wurtzite GaN (P63mc), Li on Ga's site next to interstitial H, charge -1, C3v symmetry, local vibrational mode: the 4th highest of 6, mostly of atoms other than the defect's H and Li, in a phonon gap
functional: r2SCAN
remark: its lab check passed, but had no case like this
harmonic vibrational frequency: 489 cm-1
harmonic frequency with the defect's H replaced by D: 481 cm-1
vibrational frequency in the harmonic approximation with lithium-6 rather than lithium-7 in the defect centre: 492 cm-1
ν̃_harm (¹⁴N → ¹⁵N at an N 1.01 Å from the defect H): 480 cm-1

polar orthorhombic (Pca21) HfO2, in-plane lattice fixed to the polar phase's (101) plane at 0% biaxial strain, most stable orientation of this phase
functional: HSE06 on r2SCAN+rVV10 geometries
remark: not checked against measurements
energy referenced to the polar Pca21 film: 0.0 meV per formula unit

rutile GeO2 (P4_2/mnm), oxygen vacancy (V_O), +1 charge state, S = 1/2, near-C2v symmetry
functional: r2SCAN on HSE06 geometries
remark: this charge is never the stable one
total germanium spin population: 0.54 electrons
total oxygen spin population: 0.46 electrons

bare α-Al2O3 (0001) substrate, surface Al atom (bonded to 3 O, and to O of the adsorbate; 0.2 Å above the adsorbate-free surface's top heavy atom) beside reacted SiMe3(OMe) (split into C3H9OSi (on Al and O) and CH3 (on Al)), adsorbed at a surface density of 0.73 × 10¹⁴ per cm²
functional: r2SCAN on r2SCAN+rVV10 geometries
remark: other products may be lower
atoms-in-molecules (AIM) charge on Al in the ground state: 2.47 e
Al Bader charge (core-hole state, incl. hole charge): 2.97 e

the gas-phase reaction SnH3(NH2) → SnH3 + NH2
functional: a collision-limit estimate on ωB97M-V//PBE0-D3(BJ)
remark: not checked against measurements
log10 of the upper limit to the high-pressure-limit rate constant (s⁻¹) at 200 °C: -16.5
log10 of the upper limit to the high-pressure-limit rate constant (s⁻¹) at 300 °C: -10.6
log10 of the upper limit to the high-pressure-limit rate constant (s⁻¹) at 400 °C: -6.5

GaCl3 on hydroxylated monoclinic ZrO2(-111) with 4.5 bridging OH per nm², adsorbed as the whole molecule, 0.75 per square nanometre
functional: r2SCAN+rVV10
remark: not checked against measurements; counts from the monomer, though the vapour can be largely dimers; a bond of the surface opens
adsorption energy, defined as E(adsorbate/surface) − E(surface) − E(free adsorbate): -2.92 eV

cubic NiAl (Pm-3m), [1-10]-oriented step edge on the (110) face, one-layer step without reconstruction, taken from a (4 4 -1) vicinal with 11.4 Å terraces, most stable PBEsol edge at the centre of the chemical potential window, lowest coordination at Al (CN 7), 0.5 more Al per period along the step than bulk and terraces account for
functional: r2SCAN+rVV10 on rescaled PBEsol geometries
remark: such dipoles came out smaller than the few measured ones
dipole moment per step-edge period μ_step (positive for a work function decrease): 0.226 D

gaseous Ir(C5Me5)(CO)2, name: dicarbonyl(pentamethylcyclopentadienyl)iridium
functional: r2SCAN-D4//ωB97X-D3(BJ)
remark: not checked against measurements; the ion is at best metastable; a dipole-bound anion wouldn't show in this basis
adiabatic electron affinity (EA_a): 0.29 eV

interstitial F in non-crystalline Ga2O3, charge: -1, species: fluoride, F neighbors: Ga 1.83 Å, Ga 2.23 Å
functional: r2SCAN
remark: a learned potential made the glass
highest harmonic vibrational frequency of the defect atoms (host fixed): 509 cm-1
AIM charge q(F) of that atom: -0.78 e

Ca and V co-doped wurtzite AlN (16.7% and 8.33% of cation sites, respectively), unstressed, disorder represented by a single Al36Ca8V4N48 quasirandom cell
functional: HSE06 on r2SCAN+rVV10 geometries
remark: this method missed its lab check
calculated bandgap energy (counting any defect levels): 1.71 eV

HfSi(210) surface reaction SiH3N(CH3)2* → SiH2N(CH3)2* + H* (Si-terminated slab, cell edges b < c < a)
functional: RPBE//rev-vdW-DF2
remark: not checked against measurements
reaction energy for separately adsorbed reactants and products: -0.15 eV

InH2⁺ + NH3 + 2e⁻ channel in electron ionization of gas-phase InH2(NH3)
functional: ωB97M-V//ωB97X-D3(BJ)
remark: not checked against measurements
thermochemical onset at 0 K: 7.24 eV

Si-terminated CoSi2(111) slab with Ga substituted at one Si site 4.5 Å below the surface
functional: BEEF-vdW on rescaled rev-vdW-DF2 geometries
remark: the same calculation in rev-vdW-DF2 missed its lab check on pure metals; the thin clean slab is slightly more stable with its upper planes slid
reaction energy of Ga-for-Si substitution by GaH3 gas, with 3/2 H2(g) and solid Si as by-products: -0.68 eV
energy of the impurity at this site relative to the same kind of site 6.1 Å deep (negative means more stable here): 0.00 eV

gaseous AsOI⁻, doublet, anion of: iodooxoarsenic
functional: ωB97X-D3(BJ)
ZPVE: 0.080 eV

the reaction Mo(NH)(OH)Cl* → Mo(OH)Cl* + NH* on Mo/N-terminated β-Mo2N(001)
functional: harmonic transition-state theory on RPBE//rev-vdW-DF2
remark: a much lower path may exist
log10 of the forward rate constant in s⁻¹ at 200 °C: -1.3
log10 of the forward rate constant in s⁻¹ at 300 °C: 1.1
log10 of the forward rate constant in s⁻¹ at 400 °C: 2.8
log10 of the backward rate constant in site⁻¹ s⁻¹ at 300 °C and unit coverages: 2.4

low-density a-InGaZnO4 (ρ = 5.24 g/cm³), In atom (bonded to 5 O at 2.03 to 2.54 Å), quenched sample no. 8, free of defects
functional: HSE06 on r2SCAN geometries
remark: such values missed their lab check, which had only other elements; a learned potential made the glass
¹¹⁵In quadrupolar coupling constant C_Q: -279 MHz

substrate-free Hf0.5Zr0.5O2 film with a thickness of 2 cation layers, cut parallel to the (001) plane of the polar Pca21 crystal, each surface loses 2 O per 26 Å² cell and gains 2 F per atom lost, polar direction c, Hf and Zr ordered in alternate layers, face polarities refer to the film as cut
functional: HSE06 on r2SCAN+rVV10 geometries
remark: not checked against measurements
ΔE_bulk of the parent phase relative to the m-phase (P21/c): 67.1 meV per cation

splitting of the silicon model compound Si(SiH3)2(OH)-SiH3 at the Si-Si bond by the F⁻ anion in water, 1 further explicit water, etchant at 1 mol/L, associative path
functional: ωB97M-V/SMD//B3LYP-D4
remark: this method missed its lab check; the change with temperature is unreliable; B3LYP-D4 and ωB97M-V disagree, so the saddle may be misplaced; with so few waters the separated reactants lie too high, so the etchant seems too reactive
maximum Gibbs energy rise from the reactants or any minimum to a later transition state at 80 °C: 31.1 kJ mol⁻¹
log10 of the per-bond transition state theory rate in s⁻¹ at 80 °C in 1 M etchant: 8.3

Ta-for-Mo substitution in a suspended 2H Janus MoSSe monolayer
functional: rev-vdW-DF2
stable charge state at midgap Fermi level: -1 e

Si(001)-(2×1) surface terminated with hydrogen except at the reaction site, band of the Si-Cl stretch of Cl bonded to Si (mixed with the motion of the slab's own bonds; one mode per cell) at the reacting site before the step Cl* + H* → HCl(g) (with one atom from each of two neighbouring top atoms that aren't dimerised (SiH-Cl and SiH-H); each site atom also has an outer H), cell area 2.4 nm²
functional: rev-vdW-DF2
average interatomic distance in the bonds that stretch: 2.090 Å

the reaction SiClI2* → SiClI* + I* on Si-terminated PtSi(011) (axes b < a < c)
functional: optB88-vdW//rev-vdW-DF2
remark: not checked against measurements; a bond is so stretched that an adsorbate may be little more than its pieces
reaction energy for separately adsorbed reactants and products: -0.21 eV

the aqueous cleavage of the Si-Si bond of Si(SiH3)(OH)2-SiH3 (a cluster model of silicon) by F⁻ with NH4⁺, 3 further explicit waters, etchant at 1 mol/L, its parts already together, associative path
functional: ωB97M-V/SMD//B3LYP-D4
remark: this method missed its lab check
gas-phase electronic energy component of the Gibbs free energy of activation at 25 °C: -55.1 kJ mol⁻¹
continuum solvation contribution to ΔG‡ at 25 °C: 32.2 kJ mol⁻¹
zero-point vibrational energy (ZPVE) contribution to the Gibbs energy of activation at 25 °C: 7.4 kJ mol⁻¹
ΔH_therm contribution to ΔG‡(25 °C): -0.7 kJ mol⁻¹
−TΔS contribution to ΔG‡ at 25 °C: 56.5 kJ mol⁻¹

SnH2⁻ formation by electron attachment to gas-phase SnH2I with loss of a neutral iodine atom
functional: r2SCAN-D4//ωB97X-D3(BJ)
remark: not checked against measurements
thermochemical onset at 0 K: 0.58 eV

F-covered W(110) at a coverage of 3.5 F atoms/nm², starting from the clean surface, reaction 1/2 F2(g) → F(surface), 0.85 nm² surface cell
functional: rev-vdW-DF2//r2SCAN+rVV10
remark: r2SCAN+rVV10 missed its lab check
coverage-averaged reaction energy, 0 → this coverage: -3.92 eV
average reaction energy from 1.2 per nm² to this coverage: -3.94 eV

O at the Rh/β-Si3N4 coincidence phase boundary, (111) plane of Rh against (0001) plane of β-Si3N4, most stable interstitial configuration, interfacial area of 1.56 nm² per solute, 25:3 surface-cell matching, rotated 30°, strains of 2% and 2% applied to Si3N4
functional: r2SCAN
remark: not checked against measurements; an idealized interface, with no sites tried inside the Si3N4
segregation energy with respect to the interstitial solute in bulk Rh (negative if bound): -2.52 eV

MoCl5* → MoCl4* + Cl* on Mo(110) precovered with 10.7 H/nm², surface cell area 1.12 nm²
functional: harmonic transition-state theory on RPBE//rev-vdW-DF2
remark: the layer rearranges into a higher form than its reference, and a lower one may exist; an adsorbed state may be short-lived; it may split as it lands; a ligand has nearly left the adsorbed molecule; the saddle has no imaginary mode on a rigid slab; may be too fast, as any rise to the separated fragments isn't counted
log10 of the forward rate constant in s⁻¹ at 200 °C: 12.1
log10 of the forward rate constant in s⁻¹ at 300 °C: 12.2
log10 of the forward rate constant in s⁻¹ at 400 °C: 12.2

glassy In2O3, O atom (bonded to 4 In at 2.05 to 2.34 Å), quenched sample no. 1, free of defects
functional: HSE06 on r2SCAN geometries
remark: such values missed their lab check; a learned potential made the glass; the sign means little, as η is near 1
oxygen-17 quadrupolar coupling C_Q: 3.35 MHz

regular indium-oxygen bond near the interface of amorphous HfO2 on amorphous InGaZn4O7, 0.7 Å into the amorphous InGaZn4O7 from interface 2, total charge 0, reaction: among the atoms of In-O + HF, a step that breaks Ga-F, Zn-O, Zn-O, Zn-O, O-Hf, Hf-O, Hf-O and O-H and forms Zn-F, Zn-O, Zn-O, O-Hf, O-Hf, Hf-O, Hf-O and O-H
functional: r2SCAN + transition-state theory with a kT/h prefactor
remark: one path at one site in one model; a more direct path may be much lower; an end point may not be fully relaxed; may include a change elsewhere in the stack; more than one step, with one saddle converged; not checked against measurements
common logarithm of the forward rate coefficient in s⁻¹, with zero-point correction, at 125 °C: -0.5
common logarithm of the forward rate coefficient in s⁻¹, with zero-point correction, at 400 °C: 5.2
log10 k_r (s⁻¹, ZPE-corrected, T = 125 °C): 1.5
log10 k_r (s⁻¹, ZPE-corrected, T = 400 °C): 6.4

amorphous InGaZnO_x (In/Ga/Zn molar ratio 5/1/3), O atom (bonded to 1 In, 1 Ga and 2 Zn; to 1 In, 1 Ga and 1 Zn without the defect; 2.48 Å from the defect) at interstitial H (charge -1; as H on metal; nearest metals Zn at 1.7 Å, Ga at 1.7 Å, Zn at 2.8 Å, Zn at 2.9 Å and Ga at 3.1 Å)
functional: r2SCAN
remark: not checked against measurements; a learned potential made the glass; usually not the lowest form at this charge; includes a lasting rearrangement of the glass; without the cell's charged background, about 0.2 eV higher per unit of positive charge; with the core hole its sign may differ
O 1s binding energy shift without final-state effects, relative to the O average in the defect-free film: 0.12 eV
defect-induced initial-state shift in the O 1s binding energy of the same atom: 0.00 eV

α-cristobalite SiO2(101) with 4.9 single silanols per nm², reaction O-Co(C5H5)* + H2O → O-Co(OH)* + CpH (co-reactant's ligand exchange; following O-H* + CoCp2 → O-Co(C5H5)* + CpH; the grafted Co is bonded to one O and one OH of the surface), 1.63 nm² cell
functional: r2SCAN+rVV10
remark: the reference surface isn't in its lowest form; the reference surface relaxed to a lower form
ΔZPE of the transition state relative to the separated reactants: -0.03 eV
ΔZPE of reaction (separated reactants → separated products): 0.02 eV

the gas-phase ion-pair formation e⁻ + ZnEt(SMe) → ZnEt⁺ + SMe⁻ + e⁻
functional: B2GP-PLYP-D3(BJ)//ωB97X-D3(BJ)
remark: not checked against measurements
thermochemical onset at 0 K: 8.49 eV

wurtzite ZnO doped with 50% Mg on the cation sites, (0001) layer biaxially strained by +1%, one Zn24Mg24O48 quasirandom cell, no configurational averaging
functional: LDA
remark: not checked against measurements
lattice parameter a: 3.247 Å
cell parameter c: 5.028 Å